Calculations on CrMoAs2 (space group Pmc2_1) with DFT-LDA yield a density of electronic states g(E) within roughly 0.2 eV on either side of the Fermi level of 0.887 states/eV per atom.
Calculations on an atomically thin sheet of MgSi12 with DFT-LDA (remark: doubtful) yield a density of electronic states g(E) within roughly 0.2 eV on either side of the Fermi level of 0.366 states/eV per atom.
Calculations on SiSe2 (space group P6_3/mmc) with PBEsol+D3(BJ) (remark: doubtful) yield a density of electronic states g(E) within roughly 0.2 eV on either side of the Fermi level of 0.369 states/eV per atom.
Calculations on Sn2Pb7Si (space group Cm) (pressurized to 2 GPa) with SCAN+rVV10 yield a density of electronic states g(E) within roughly 0.2 eV on either side of the Fermi level of 0.170 states/eV per atom.
Calculations on Pt5PbP (space group P4/mmm) ((110) plane strained biaxially by -2.4%) with rev-vdW-DF2 yield a density of electronic states g(E) within roughly 0.2 eV on either side of the Fermi level of 0.421 states/eV per atom.
With DFT-LDA, we obtain for BaZnInGa2 (space group Imm2) a density of electronic states g(E) within roughly 0.2 eV on either side of the Fermi level of 0.357 states/eV per atom.
Calculations on Mg3Pd4Ga2 (space group P-3m1) with HSE06 hybrid DFT yield a density of electronic states g(E) within roughly 0.2 eV on either side of the Fermi level of 0.294 states/eV per atom.
Calculations on ordered ZrTa1.5Nb0.5N (space group P4mm) ((001) plane strained biaxially by +0.8%) with HSE06 hybrid DFT yield a density of electronic states g(E) within roughly 0.2 eV on either side of the Fermi level of 0.472 states/eV per atom.
Calculations on V3In (space group P63/mmc) with vdW-DF3-opt2 (remark: doubtful: the average over energy may be far from the value at the Fermi level itself, and can even change the other way) yield a density of electronic states g(E) within roughly 0.2 eV on either side of the Fermi level of 1.470 states/eV per atom.
With SCAN, we obtain for Ba2LaCoO6 (space group Fm-3m) ((001) plane strained biaxially by +2%) a density of electronic states g(E) within roughly 0.2 eV on either side of the Fermi level of 0.589 states/eV per atom, a spin polarization near EF of -99.91 % and a maximum spin magnetic moment on a single atom of 1.343 μ_B.
Calculations on Cr3Hf4 (space group I4/mmm) with DFT (PBEsol) yield a density of electronic states g(E) within roughly 0.2 eV on either side of the Fermi level of 1.322 states/eV per atom, a spin polarization near EF of -9.15 % and a maximum spin magnetic moment on a single atom of 1.226 μ_B.
With r2SCAN meta-GGA, we obtain for Hf4NbCN4 (space group R3m) (using the Ti4NbCN4 cell parameters) a density of electronic states g(E) within roughly 0.2 eV on either side of the Fermi level of 0.247 states/eV per atom.